| Compound | Space group | Method | r2SCAN-calculated ε_inf |
|---|---|---|---|
| copper tungsten oxide (Cu2WO4) | Fmm2 | r2SCAN meta-GGA | 6.96 |
| strontium nickel hydride (Sr2NiH4) | C2/c | r2SCAN meta-GGA | 5.93 |
| magnesium platinum oxide (Mg2PtO4) | Cmmm | r2SCAN meta-GGA | 4.11 |
| ordered ZnTe0.6S0.4 | I-4m2 | r2SCAN meta-GGA | 7.00 |
| ordered K0.5Na0.5C | Pnma | r2SCAN meta-GGA | 2.68 |
| cesium tantalum sulfide (CsTaS3) | P63mc | r2SCAN meta-GGA | 5.50 |
| tetragonal LaOF | - | r2SCAN meta-GGA | 3.37 |
| K2Be(SO4)2 | C2 | r2SCAN meta-GGA | 2.18 |
| CaAl2O(BO3)2 | R-3c | r2SCAN meta-GGA | 2.40 |
| Ga2SeS2 | Imm2 | r2SCAN meta-GGA | 6.02 |
| In3GaBr4 | Pmm2 | r2SCAN meta-GGA | 7.52 |
| thallium platinum sulfide (Tl2Pt3S4) | P2/m | r2SCAN meta-GGA | 15.06 |